Simulation summary

Ni6Re3Ta7B2 in Amm2, #38 by PBE → ρ_calc 14.88 g/cm3, ΔE vs. competing phases 32 meV atom⁻¹, crystal binding energy relative to isolated atoms 7.20 eV atom⁻¹, DOS(EF) 0.42 per eV per atom
Nb6PdSb in Pm-3 by r2SCAN → ρ_calc 9.12 g/cm3, ΔE vs. competing phases 90 meV atom⁻¹, crystal binding energy relative to isolated atoms 5.84 eV atom⁻¹, DOS(EF) 1.68 per eV per atom
V3B4C in P63/mmc by r2SCAN → heat of formation -0.69 eV atom⁻¹
NiCaAs in P63/mmc, #194 by r2SCAN → V/N 19.3 Å3/atom
PrLiS2 in I41/amd, #141 by r2SCAN → V/N 23.1 Å3/atom
ZnS2O7 in P-1, #2 by PBE → ρ_calc 2.82 g/cm3, ΔE vs. competing phases -27 meV atom⁻¹, crystal binding energy relative to isolated atoms 4.20 eV atom⁻¹
Mn3Pb5O12 in R3, #146 by r²SCAN+U → maximum magnetic moment on an individual atom 2.64 μ_B, saturation magnetization 0.13 T, energetic preference for ferromagnetism over the lowest-lying alternative ordering -13 meV per magnetic atom
Al8Cr4Y in I4/mmm, #139 by r2SCAN → magnetization M 0.00 μB per atom